{"formula": "SiGe5N8", "sg": "Cc", "case": "neutral Si-on-Ge antisite (site 1 of 5), 28-atom cell, from the pure elements", "xc": "r2SCAN meta-GGA", "remark": "doubtful: it includes the strain energy of another functional's geometry", "defect formation energy [eV]": -2.39}
{"formula": "rock-salt indium nitride (0 0 1) surface", "case": "4.6 Å thick layer", "xc": "DFT (PBE)", "remark": "doubtful: it includes the strain energy of another functional's geometry", "specific surface energy [J/m2]": 0.77}
{"formula": "LiAl3 (1 0 0) surface", "sg": "I4/mmm", "case": "12.1 Å thick layer", "xc": "PW91", "work function Φ [eV]": 4.09}
{"formula": "InGaSe2", "sg": "Cm", "case": "atomically thin sheet, 2L", "xc": "HSE06@PBE", "computed E_gap [eV]": 1.90}
{"formula": "9R-zinc sulfide", "xc": "DFT (PBE)", "unit-cell parameter a [Å]": 3.843, "unit-cell parameter c [Å]": 28.32, "density [g/cm^3]": 4.019, "mean distance to the closest neighbouring atom [Å]": 2.355, "minimum distance between any two atoms [Å]": 2.354, "expt.": "a = 3.82, c = 28.08 Å (9R), density 4.13 g/cm³ (matraite (3R), calculated from cell for pure ZnS, X-ray)"}
{"formula": "θ-Al2O3", "sg": "C2/m", "xc": "PBEsol+D3(BJ)", "computed maximum bandgap in the neighbourhood of the Fermi energy [eV]": 4.302, "computed occupied-unoccupied gap [eV]": 4.302, "expt.": "band gap 7.4 eV (θ)"}
{"formula": "FeCoB (1 1 0) surface", "sg": "Fmmm", "case": "7.1 Å thick layer", "xc": "DFT (PBEsol)", "mean distance to the closest neighbouring atom [Å]": 2.023, "geometric slab thickness excluding atomic radii [Å]": 6.366, "minimum distance between any two atoms [Å]": 1.930}
{"formula": "ScGaAlN3", "sg": "P3m1", "xc": "PET-OMat-S (machine-learned potential)", "volume per atom [Å3/atom]": 9.9}
{"formula": "InAs (indium arsenide)", "case": "neutral arsenic-site vacancy (VAs), supercell of 32 atoms", "xc": "HSE06+D4", "remark": "doubtful", "total spin moment ms of the cell [Bohr magnetons]": 1}
{"formula": "Na8CdSb3", "sg": "Cm", "case": "pair in the middle configuration", "xc": "r2SCAN meta-GGA", "remark": "doubtful: it includes the strain energy of another functional's geometry", "pair binding energy (negative = bound) [eV]": -0.400}
{"formula": "La2Ni2In", "sg": "P4/mbm", "xc": "DFT (PBEsol)", "volume per atom [Å3/atom]": 21.5}
{"formula": "vacancy-ordered double perovskite Cs2SnCl6", "sg": "Fm-3m", "case": "(111) surface, 17.9 Å film", "xc": "r2SCAN meta-GGA", "mean distance to the closest neighbouring atom [Å]": 2.724, "geometric slab thickness excluding atomic radii [Å]": 14.95, "minimum distance between any two atoms [Å]": 2.446}
{"formula": "Pt2GeSi (0 1 0) surface", "sg": "Pmc2_1", "case": "12.1 Å thick layer", "xc": "DFT (PBE)", "specific surface energy [J/m2]": 1.59}
{"formula": "Pb2STe", "sg": "Pmm2", "xc": "HSE06 hybrid DFT", "computed E_gap [eV]": 0.89}
{"formula": "NiCu4Al5", "sg": "Cm", "xc": "DFT (PBEsol)", "remark": "doubtful: it includes the strain energy of another functional's geometry", "ΔHf [eV per atom]": -0.32}
{"formula": "1T-titanium diselenide", "case": "atomically thin sheet, 5L", "xc": "DFT (PBEsol)", "near-Fermi-level density of states (DOS, window half-width ≈ 0.2 eV) [states/eV per atom]": 0.319}
{"formula": "Ba2H3NO6", "sg": "P-62m", "case": "neutral oxygen-site vacancy (VO) (3-fold site), 24-atom supercell, referenced to the pure elements", "xc": "MACE-MPA-0 (machine-learned potential)", "remark": "doubtful", "defect formation energy [eV]": 1.55}
{"formula": "MoSTe", "case": "sheet, under +1% of biaxial strain in its plane", "xc": "DFT (PBE)", "unit-cell parameter a [Å]": 3.399, "thickness excluding van der Waals radii [Å]": 3.348}
{"formula": "Sr2HfZrO6 (1 0 0) surface", "sg": "I4/m", "case": "5.7 Å thick layer", "xc": "r2SCAN meta-GGA", "remark": "doubtful: it includes the strain energy of another functional's geometry", "specific surface energy [J/m2]": 1.22}
{"formula": "LiPd7", "sg": "Fm-3m", "xc": "r2SCAN meta-GGA", "remark": "doubtful", "near-Fermi-level density of states (DOS, window half-width ≈ 0.4 eV) [states/eV per atom]": 1.110}
{"formula": "GeSi15", "sg": "P3m1", "case": "boron atom occupying a silicon lattice site (BSi) (site 1 of 15), site fraction 1/45", "xc": "DFT (PBEsol)", "unit-cell parameter a [Å]": 3.810, "unit-cell parameter c [Å]": 25.27, "avg. dopant–NN distance (4 neighbors) [Å]": 2.067, "change in average atomic volume [%]": -1.961}
{"formula": "Be8SbTe7", "sg": "Fmm2", "case": "close pair", "xc": "DFT (PBE)", "total spin moment ms of the cell [Bohr magnetons]": 0.000, "largest single-site spin moment (m_max) [Bohr magnetons]": 0.000}
{"formula": "MgY2", "sg": "R32", "xc": "DFT (PBE)", "near-Fermi-level density of states (DOS, window half-width ≈ 0.4 eV) [states/eV per atom]": 1.342}
{"formula": "CsTlClI (1 1 0) surface", "sg": "P4mm", "case": "10.3 Å thick layer", "xc": "r²SCAN+D3(BJ)", "computed Eg (direct) [eV]": 3.291}
{"formula": "Hf3Nb3Al2C4", "sg": "P-3m1", "case": "nitrogen atom occupying a carbon lattice site (NC) (next to 6 Nb), site fraction 1/12", "xc": "DFT (PBE)", "near-Fermi-level density of states (DOS, window half-width ≈ 0.4 eV) [states/eV per atom]": 0.324}
{"formula": "SnO (tin monoxide)", "sg": "Pmn2_1", "case": "atomically thin sheet, 4L", "xc": "rev-vdW-DF2", "electron affinity χ [eV]": 3.46, "expt.": "SnO (P4/nmm): electron affinity 3.8 eV (printed film about 4 nm thick, UPS)"}
{"formula": "WTi5C6 (1 0 0) surface", "sg": "C2/m", "case": "6.4 Å thick layer", "xc": "SevenNet-l3i5 (machine-learned potential)", "specific surface energy [J/m2]": 1.86}
{"formula": "fluorite-type AuIn2", "case": "platinum atom occupying a gold lattice site (PtAu), site fraction 1/8", "xc": "r2SCAN meta-GGA", "remark": "doubtful", "near-Fermi-level density of states (DOS, window half-width ≈ 0.4 eV) [states/eV per atom]": 0.300}
{"formula": "Pb2LaNbS3O3", "sg": "Pmm2", "xc": "MACE-MPA-0 (machine-learned potential)", "volume per atom [Å3/atom]": 24.5}
{"formula": "Ti (titanium)", "sg": "Fm-3m", "case": "manganese substitutional (MnTi), site fraction 1/27", "xc": "DFT (PBEsol)", "unit-cell parameter a [Å]": 4.042, "avg. dopant–NN distance (12 neighbors) [Å]": 2.844, "change in average atomic volume [%]": -1.121}
{"formula": "Janus PtSSe", "case": "atomically thin sheet, 5L", "xc": "DFT-LDA", "remark": "doubtful", "work function Φ [eV]": 4.74}
{"formula": "TiTaSiGe", "sg": "Cm", "case": "(010) surface, 5.3 Å film", "xc": "DFT (PBEsol)", "remark": "doubtful: it includes the strain energy of another functional's geometry", "specific surface energy [J/m2]": 2.01}